gaseous Ir(CO)(PF3) (name: carbonyl(trifluorophosphine)iridium) was studied in ωB97X-D3(BJ), where its zero-point energy equals 0.502 eV and its highest harmonic vibrational frequency equals 2186 cm-1.
Within PBE0-D3(BJ)//ωB97X-D3(BJ), the electron-induced heterolytic cleavage GeH2 → GeH⁺ + H⁻ in the gas phase (remark: not checked against measurements) is found to have a minimum energy thermochemically required for the reaction at 0 K of 10.07 eV.
a single Ru adatom at a close-packed step of Ta(110) was studied in PBEsol (remark: the same calculation in r2SCAN+rVV10 missed its lab check on barriers), where its hop barrier on the terrace at the top of the step equals 0.636 eV, its step-edge diffusion barrier (hopping along the step's foot) equals 0.569 eV, its downhill hopping barrier across the step, from the upper edge equals 1.856 eV, its Ehrlich-Schwoebel (ES) barrier, hopping mechanism, as descent saddle minus terrace saddle equals 1.165 eV, its Ea for step descent by exchange (initial state at the upper step edge) equals 0.710 eV and its Ehrlich–Schwöbel barrier via atomic exchange (saddle-point energy at the step minus that on the terrace) equals 0.019 eV.
the surface reaction HCOOH_ads → CHOH_ads + O_ads on single-crystal Ru(0001) was studied in rev-vdW-DF2 (remark: not checked against measurements), where its ΔrE for separately adsorbed species equals -0.61 eV.
A Zn atom (bonded to 4 O at 1.96 to 2.03 Å) in non-crystalline In–Ga–Zn oxide with [In]:[Ga]:[Zn] = 4:2:3 (defect-free, melt-quenched sample 5) was studied in HSE06 on r2SCAN geometries (remark: such values missed their lab check; a learned potential made the glass), where its ⁶⁷Zn quadrupolar coupling constant C_Q equals -13.3 MHz.
Within rev-vdW-DF2 on r2SCAN+rVV10 geometries, the reaction Si-CH3 + CH3OH → Si-OCH3 + CH4 of one molecule with one Si-CH3 bond in OSG (SiCOH) with two methyl groups per three Si atoms (modeled as Si27C18O45H54) (one representative site, d(Si–C) = 1.83 Å, attacked Si bound to 3 O + 1 C, leaving C to 3 H + 1 Si, ∠Si–C–X = 109°, 111°, 112°) (remark: the same calculation in r2SCAN+rVV10 missed its lab check on reaction energies; the glass is a bond-switching model) is found to have a reaction energy (relative to the gas-phase molecule and pristine glass, by-product in the gas phase, negative if exothermic) of -1.23 eV.
the reaction Mo(CO)6* → Mo(CO)5* + CO* on Mo(321) was studied in harmonic transition-state theory on r2SCAN+rVV10//rev-vdW-DF2 (remark: the same calculation in rev-vdW-DF2 missed its lab check on barriers; no saddle, as the path falls straight to the products), where its log₁₀ of the forward rate constant kf (s⁻¹) at 200 °C equals 10.6, its log₁₀ of the forward rate constant kf (s⁻¹) at 300 °C equals 11.0, its log₁₀ of the forward rate constant kf (s⁻¹) at 400 °C equals 11.3, its log10 of the site-normalized backward rate constant in s⁻¹ at unit coverages, 300 °C equals -0.1 and its log10 of the probability of reaction per surface impingement from the gas at 300 °C equals 0.0.
The vacancy-mediated Si self-diffusion jump in hafnium monosilicide (Pnma) (jump vector (-0.09, 0.5, 0.28) in fractional coordinates, jump length 2.45 Å) was studied in LAK + a wind-force scattering model (remark: the same calculation in r2SCAN missed its lab check; its sign is often wrong in transition metals), where its electron-wind parameter K = ρZ_wind for I ∥ jump vector, counted negative when the wind drives the atom along the electron flow equals -109 micro-ohm cm.
Within r2SCAN on r2SCAN+rVV10 geometries, a C atom (in C2H5; bonded to 3 H and C) of reacted ZnEt2 (split into C2H5Zn (on N and Si) and C2H5 (on Si)) on bare β-Si3N4(0001) (coverage 0.67 per nm²) (remark: the surface is metastable, as it has a lower form; other products may be lower) is found to have a ground-state partial charge on C from Bader analysis of 0.00 e, an atoms-in-molecules (AIM) charge on C with the core vacancy present and its charge counted of -1.10 e and a change in adsorbate Bader electron population from the ground state to the core-hole state (overestimates electron transfer) of 0.15.
Within optB88-vdW//rev-vdW-DF2, the reaction Ta(HF)(NH)F4* → Ta(NH)F4* + HF* on N-terminated ε-TaN(10-11) (remark: the same calculation in rev-vdW-DF2 missed its lab check; a bond is so stretched that an adsorbate may be little more than its pieces; freeing the products takes more than this barrier; no saddle was found on the path; a reactant or product has no intact minimum) is found to have a peak energy of the proposed reaction pathway with respect to the adsorbed reactant of 0.05 eV.
Hafnium at a substitutional silicon site at the extrinsic stacking fault on the (111) plane in silicon (Fd-3m) (q = 0) was studied in r2SCAN (VASP) (remark: not checked against measurements; a lower structure may be missing), where its segregation energy at the site closest to the fault plane (negative = bound) equals -0.426 eV and its Δγ per 1% of sites (dilute random solution estimate) equals -19.9 mJ/m².
C6H6 adsorbed on clean W(110) surface (1.13 nm² periodic slab model) was studied in RPBE//r2SCAN+rVV10 (remark: not checked against measurements), where its non-dissociative adsorption energy (negative if bound) equals -0.93 eV.
Within HSE06, P42/nmc tetragonal ZrO2 containing 6.25% silicon and 6.25% titanium on the metal sites (zero stress, one Zr28Si2Ti2O64 special quasirandom structure (SQS)) (remark: the same calculation in r2SCAN+rVV10 missed its lab check; the tetragonal cell is distorted, and is tetragonal only on average; the cell is held, and may deform if free) is found to have an εr^S (static, mean) of 33.4, a smallest principal component of the clamped static dielectric tensor of 19.1, a middle eigenvalue of the static dielectric tensor at fixed strain of 37.4 and an ε_max^S (static, largest principal value) of 43.7.
The Ru_i defect in h-boron nitride (P6_3/mmc) was studied in DD-RSH-CAM (remark: a lower state may be missing; less sure for a partly filled d or f shell; this method missed its lab check), where its trap level Et − Ev (+2/+1) equals 2.20 eV, its trap depth Ec − Et (+2/+1) equals 4.53 eV, its trap level Et − Ev (+1/0) equals 3.44 eV and its donor ionization energy (+1/0) equals 3.29 eV.
Tetrakis(dimethylamido)hafnium adsorbed on a full inhibitor layer of (dimethylamino)trimethylsilane (bound by SiMe3(NMe2) + H* → SiC3H9* + C2H7N; 3.9 per nm²) on amorphous Ta2O5 with 4.7 OH/nm² (1.27 nm² periodic slab model) was studied in HSE06-D3(BJ)//r2SCAN+rVV10 (remark: not checked against measurements; one patch of a glass that a learned potential made; the slab has a lower form), where its non-dissociative adsorption energy (negative if bound) equals -0.77 eV.
Within HSE06, the P_i defect in 1T-hafnium disulfide (P-3m1) (remark: the guest may have taken a host atom's site) is found to have a distance between P and its nearest neighbor S in the +3 charge state of 2.13 angstrom.